Calculated properties

r2SCAN with a full core hole gives an O atom (neighbours In at 2.12 Å (which has 6 O), In at 2.15 Å (4 O), In at 2.22 Å (6 O), In at 2.33 Å (5 O); 2.38 Å from the defect) at an O vacancy (charge 0; the missing O was bonded to 4 In; nearest metals In at 1.6 Å, In at 1.9 Å, In at 2.0 Å, In at 2.7 Å and In at 3.6 Å) in a-InGaZnO (In:Ga:Zn = 4:1:1) (remark: such values missed their lab check; a learned potential made the glass) an O K-edge NEXAFS onset shift referenced to the same atom without the defect of -0.62 eV and an O K-edge absorption centroid shift relative to the same atom without the defect of -0.33 eV. rev-vdW-DF2//r2SCAN+rVV10 gives the reaction SiH3* + H* → SiH4(g) (recombinative desorption) at two neighbouring top atoms (Ga-SiH3 and Ga-H) on GaN(0001) with H background coverage around the reaction site (H on three top atoms in four, 1.05 nm² cell) (remark: r2SCAN+rVV10 missed its lab check on barriers; a higher saddle may lie on the way; the saddle covers only a later part of the step; the saddle covers only part of the step; the surface rearranged as it relaxed) a reverse barrier from the adsorbed products of 0.24 eV. DD-r2SCAN predicts that Sn on Si's site next to interstitial H in α-quartz SiO2 (P3221) (net spin 0 μB at charge +1 and 1 μB at charge 0) has a mass-weighted displacement ΔQ between charge states +1 and 0 of 8.21 amu^½ Å and a maximum ionic displacement between the +1 and 0 charge states of 0.72 Å. HSE06 at r2SCAN's lattice gives a carbon self-interstitial complexed with magnesium replacing silicon in 4H-SiC (P63mc) (4H polytype, charge -1, Cs symmetry) a d(C–C) at the defect of 1.274 Å. r2SCAN ΔSCF on r2SCAN+rVV10 geometries gives a Cl atom (bonded to Hf; Cl-Hf 2.31 Å; one of 2 alike) of intact adsorbed HfCl4 on bare diamond(100), with symmetric dimers (2×1) (coverage 0.99 per nm²) (remark: not checked against measurements; a lower magnetic state wasn't used) a ΔBE(Cl 2p3/2) vs. Cl bonded to Hf in HfCl4(g) of -1.44 eV, an initial-state term of ΔEB(Cl 2p3/2) relative to Cl attached to Hf in HfCl4 gas of -0.03 eV and an electronic relaxation part of the chlorine 2p3/2 XPS shift, referenced to Cl attached to Hf in HfCl4 vapour of -1.41 eV. optB88-vdW//rev-vdW-DF2 predicts that the reaction 6 AlH3(N(CH3)3)(g) + PtF6(g) → Pt(s) + 6 AlF(g) + 6 N(CH3)3(g) + 9 H2(g) (remark: this method missed its lab check, putting depositions too far uphill) has a reaction energy from total electronic energies of -7.83 eV, a ΔG_rxn (200 °C, each gas at 1 bar) of -17.33 eV, a ΔG_rxn (300 °C, each gas at 1 bar) of -19.17 eV and a ΔG_rxn (400 °C, each gas at 1 bar) of -21.02 eV. r2SCAN+rVV10 gives a surface O atom (bonded to 2 Hf, and to Hf of the adsorbate; 0.7 Å below the adsorbate-free surface's top heavy atom; one of 2 alike) beside the adsorbed product of the step O-Hf(NMe2)3* + H2O → O-Hf(NMe2)2(OH)* + HNMe2 (earlier: Hf(NMe2)4 binds at O-H and loses NMe2 as HNMe2) on hydroxylated monoclinic HfO2(001) surface (7.6 bridging OH/nm²) (coverage 0.95 per nm²) (remark: the product may have lower forms) a minimum O–Hf bond length of 2.02 Å, a max. O-Hf bond distance of 2.16 Å and a length of the O-Hf bond to the adsorbed species of 2.17 Å. PBEsol ΔSCF on HSE06 geometries predicts that an O atom (bonded to 1 H at 1.02 Å and 2 Si at 1.76 to 1.81 Å; bonded to the added H; 2.7 Å into the amorphous SiO2 from the interface at the Si face (0001) of 4H-SiC) at an O vacancy with added 2 H (charge +2; 1.2 Å into the amorphous SiO2 from the interface at the Si face (0001) of 4H-SiC) in a stack of SiO2 on the {0001} faces of 4H-SiC (remark: atoms' shifts narrowly missed their lab check; one small model of the interface; the passivant doesn't stay bonded at the defect) has an O 1s core-level shift with respect to the mean binding energy in the interior of a-SiO2 without the defect of 2.39 eV, an O 1s binding energy shift due to initial-state effects, relative to the line averaged over the interior of the amorphous SiO2 before the defect is introduced of 2.90 eV and a core-hole relaxation contribution to the O 1s chemical shift vs. the defect-free a-SiO2 interior average of -0.51 eV. transition-state theory on r2SCAN+rVV10 predicts that the reaction Ge-Se + NH3 → Ge-NH2 + H-Se of one molecule with one Ge-Se bond in a-GeSe (at one 2.4 Å bond picked as typical, with the attacked Ge bonded to 2 Se and 2 Ge, and the leaving Se to 2 Ge at an angle of 94° to the bond) (remark: not checked against measurements; a learned potential made the glass; other bonds change too; a higher saddle may lie on the way; no tunnelling or back reaction) has a log₁₀(k0/s⁻¹) at 25 °C, with the zero-point term absorbed into the prefactor k0 of 15.3, a base-10 logarithm of the unimolecular rate constant in s⁻¹ for reaction of the pre-reactive complex at 400 °C of 3.2, a common logarithm of the rate per bond in s⁻¹ at sorption equilibrium with 1 bar of gas at 400 °C of -7.1, a log₁₀(k0/s⁻¹) at 400 °C, with the zero-point term absorbed into the prefactor k0 of 14.0, a base-10 logarithm of the unimolecular rate constant in s⁻¹ for reaction of the pre-reactive complex at 900 °C of 7.4 and a common logarithm of the rate per bond in s⁻¹ at sorption equilibrium with 1 bar of gas at 900 °C of -1.5. DFT-HSE06 predicts that a titanium interstitial defect in ordered ZnSe0.25S0.75 (P-43m) (an ordered alloy) (remark: a lower state may be missing; a further charge may be stable; this method missed its lab check) has a minimum stable charge state of 0.00 e. r2SCAN-D4/SMD//B3LYP-D4 with 12 explicit outer waters gives the aqueous equilibrium [Fe(C6H4O2)(H2O)4] + C6H4O2²⁻ ⇌ [Fe(C6H4O2)2(H2O)]²⁻ + 3 H2O (ligand, in any protonation state: catecholate) (remark: the same calculation in ωB97M-V/SMD missed its lab check; the method's mean absolute error on like measurements is 2.9 log units) a decadic logarithm of the complexation constant at 25 °C of 4.9. DFT-HSE06 predicts that OH substituting for Te in freestanding monolayer 2H-WTe2 (remark: the same atoms are lower as another defect; a lower bound, as the guest's own compounds aren't counted; not checked against measurements) has a formation energy of the neutral defect under W-rich conditions, with O from O2 gas and H from H2 gas of -1.16 eV and a formation energy of the neutral defect under Te-rich conditions, with O from O2 gas and H from H2 gas of -0.97 eV.